First-principles data

Within optB88-vdW//r2SCAN+rVV10, the reaction HfCl4 → HfCl3* + Cl* at a full inhibitor layer of trichloro(propyl)silane (bound by Si(nPr)Cl3 → SiC3H7Cl* + 2 Cl*; 1.3 per nm²), less one molecule per cell, on bare Ru(0001) (1.57 nm² cell) (remark: not checked against measurements; the inhibitors move aside, over an unknown barrier) is found to have a reaction energy (from the separated reactants to the adsorbed products) of -2.45 eV.